| formula | space group | system | method | remark | result | lab value |
|---|---|---|---|---|---|---|
| Pb$_3$Sn$_3$S$_3$TeSe$_2$ | Cm, No. 8 | - | DFT-PBE | - | excess enthalpy over a mechanical mixture of R3m PbSnSSe and R3m PbSnSTe 5.325 meV per atom | - |
| Sb$_2$STe$_2$ | - | silicon atom occupying an antimony lattice site ($\mathrm{Si_{Sb}}$) (5-fold site) in a sheet, 1 in 12 | PBE+D3(BJ) | - | vacuum work function 4.67 eV | - |
| Ge$_5$Si | Cm, No. 8 | neutral vacancy on the germanium sublattice ($\mathrm{V_{Ge}}$) (next to 3 Ge and 1 Si), 30-atom cell | DFT-PBE | - | mean outward NN displacement Δr around the defect -0.313 angstrom; maximum host-atom displacement Δr$_{max}$ 0.418 angstrom | - |
| CaMg | - | slab cut parallel to the (11$\bar{2}$0) plane, about 7 Å thick ({110} on the underlying cubic axes), with La for the outermost Ca | DFT-PBE | - | computed E$_g$ 0.00 eV | - |
| Mo2PAs3 | Cm | Si substituting for As (site 1 of 3), 16.7% Si | DFT-PBEsol | - | lattice parameter a 8.912 angstrom; lattice parameter b 3.224 angstrom; c-axis lattice parameter 7.581 angstrom; average nearest-neighbor distance at the 8-coordinate dopant site 2.716 angstrom; volumetric strain based on volume per atom -1.196 % | - |
| TaNbC | P3m1 | (11-20) surface, 7.8 Å film | DFT-PBEsol | - | surface energy per unit area 3.54 J/m2 | - |
| Mg$_2$BeCd$_2$Te$_5$ | R3m, No. 160 | (11$\bar{2}$0)-oriented surface, 4.5 Å film | PET-OMat-S (machine-learned potential) | - | surface energy per unit area 0.17 J/m2 | - |
| wurtzite magnesium telluride | P6$_3$mc, No. 186 | (10$\bar{1}$0)-oriented surface, 4.0 Å film | HSE06@PBE | - | E$_{vac}$ − E$_{CBM}$ 2.65 eV | - |
| WZrS$_2$Te$_2$ | P$\bar{6}$m2, No. 187 | - | rVV10 | - | lattice parameter a 3.597 angstrom; c-axis lattice parameter 13.13 angstrom | - |
| SnPtTe$_4$ | C2/m, No. 12 | - | PET-OMat-S (machine-learned potential) | doubtful: it relaxed to a cell whose proportions differ from the given one's by over 8% | ΔE$_f$ -0.26 eV/atom | - |
| B1 cesium chloride | - | (001)-oriented surface, 6.9 Å film | DFT-PBEsol | - | ionization energy 5.79 eV | CsCl (Pm-3m): ionisation energy = 7.71 eV (photoelectric threshold) |
| SnGeO$_4$ | Pmn2$_1$, No. 31 | (100)-oriented surface, 6.1 Å film | MACE-MPA-0 (machine-learned potential) | - | surface energy per unit area 1.14 J/m2 | - |
| HfVSe4 | P2/m | - | PBE+D3(BJ) | - | magnetization M 0.19 Bohr magnetons per atom | - |
| pyrite iron disulfide | Pa$\bar{3}$, No. 205 | (001)-oriented surface, 10.7 Å film | DFT-PBEsol | doubtful | average nearest-neighbour interatomic distance 2.160 angstrom; vertical distance between the film's topmost and bottommost nuclei 9.180 angstrom; shortest interatomic distance 2.111 angstrom | - |
| diamond (carbon) | - | - | DFT-PBEsol | - | computed E$_g$ 4.03 eV | band gap = 5.5 eV (diamond, 300 K) |
| InGaP$_2$ | P3m1, No. 156 | (11$\bar{2}$0)-oriented surface, 4.0 Å film | DFT-PBEsol | - | surface energy per unit area 0.55 J/m2 | - |
| AuHgTeI | Pmma, No. 51 | - | DFT-r2SCAN | - | computed E$_g$ 0.44 eV | - |
| NaCl-type tin selenide | - | (110)-oriented surface, 12.6 Å film | DFT-r2SCAN | - | average nearest-neighbour interatomic distance 2.776 angstrom; vertical distance between the film's topmost and bottommost nuclei 11.16 angstrom; shortest interatomic distance 2.771 angstrom | - |
| AgAlCl$_4$ (silver tetrachloroaluminate) | C2/m, No. 12 | - | PBE+D3(BJ) | - | volume 22.3 Å³/atom | - |
| ZrSeTe | P3m1 | sheet, 5 layers | PBE+D3(BJ) | - | energy of cleavage 0.51 J/m2 | - |
| Zr$_2$SSe$_3$ | Cm, No. 8 | two-dimensional (2D) nanosheet, 3 layers | PBE0@PBE | - | computed E$_g$ 2.03 eV | - |
| B1 tantalum carbide | - | (001)-oriented surface, 6.7 Å film | DFT-PBEsol | - | electronic DOS in a window of about ±0.2 eV centered on the Fermi energy 0.333 states/eV per atom | - |
| CaCd$_2$Sb$_2$ | P$\bar{3}$m1, No. 164 | neutral interstitial hydrogen ($\mathrm{H_{i}}$), 30-atom cell, from the pure elements | PBE+D3(BJ) | doubtful: it includes the strain energy of another functional's geometry | energy of formation 1.28 eV | - |
| TiZrNTe$_2$ | R3m, No. 160 | two-dimensional (2D) nanosheet, 3 layers | PBE+D3(BJ) | doubtful | vacuum work function 4.32 eV | - |